crystal; symmetry; case; method; remark; cell volume per atom [Å3/atom]
CrNi2Al3; P4/mmm, No. 123; -2% biaxial strain in the (001) plane; r²SCAN; not the ground state; 12.3